Simulation summary

LDA (VWN) gives tetragonal BiAsOS2 (P4/nmm) a computed smallest direct gap of 0.547 eV.
HSE06+D3 gives C3BrN (P21/m) a computed smallest direct gap of 4.959 eV and a mh* (harmonic average over directions) of 1.643 m₀.
DFT (r2SCAN) predicts that trigonal ordered In0.75Ga0.125Al0.125N (P3m1) has a computed smallest direct gap of 0.685 eV.
TASK gives monoclinic C18H16S2 (P2_1/c) (pressurized to 3 GPa) a computed smallest direct gap of 2.993 eV.
TASK predicts that rhombohedral ordered Mg0.25Hg0.75S (R3m) has a computed smallest direct gap of 0.926 eV.
hybrid DFT (HSE06) gives orthorhombic Hf2InYO7 (Imma) a computed smallest direct gap of 2.790 eV.
DFT (PBEsol) predicts that trigonal Zn5MgSe2Te4 (P3m1) has a computed smallest direct gap of 0.719 eV.
hybrid DFT (HSE06) gives cubic Bi2Ge2O7 (Fd-3m) a computed smallest direct gap of 4.494 eV.
r²SCANh predicts that BiPO4 (I41/a) has a computed smallest direct gap of 5.049 eV.
mTASK gives triclinic TeSe3O (P1) (uniaxially strained by +3% along [010]) a computed smallest direct gap of 1.929 eV.
ωB97X gives H2Ca2O3 (P-3m1) (+1.6% uniaxial strain along [11-20], other dimensions held) a computed smallest direct gap of 10.25 eV and a median of the optical transition energies of 16.85 eV.
r²SCANh predicts that tetragonal AlScMgTe4 (I-4) (uniaxially strained by -0.5% along [110]) has a computed smallest direct gap of 2.551 eV.
MS2 predicts that orthorhombic ordered Cd0.75Mg0.25S0.5Te0.5 (Pmm2) (biaxially strained by +1.6% in the (100) plane) has a computed smallest direct gap of 1.096 eV.
HSE06+D3 gives rhombohedral CaPS3 (R-3) (uniaxially strained by +4.5% along [1-100]) a computed smallest direct gap of 3.876 eV, a strain energy Es of 8.425 meV atom⁻¹ and a uniaxial normal stress (compression negative) of 2.511 GPa.
DD-RSH-CAM predicts that monoclinic C5H5ClIAs (P2_1/m) (pressurized to 2 GPa) has a computed smallest direct gap of 3.950 eV.
hybrid DFT (HSE06) gives chalcopyrite copper aluminum selenide a computed smallest direct gap of 2.303 eV and a mh* (harmonic average over directions) of 0.477 m₀. In experiments on it, the band gap is 2.7 eV (chalcopyrite, direct).